3C-SiC (space group F-43m), interstitial B, charge +3, no free-carrier scattering, 1e20 defects/cm³, 300 K, relaxation-time approximation
functional: HSE06 (partly with r2SCAN force constants) + T-matrix and Boltzmann transport
remark: the same calculation in r2SCAN missed its lab check on dopants that give free carriers; the defect's scattering is probably a little low; may not be converged in the phonon mesh
cut-off frequency below which phonon modes account for 50% of the lattice heat conduction: 4.1 THz
phonon mean-free-path threshold below which 50% of heat conduction occurs: 1000 nm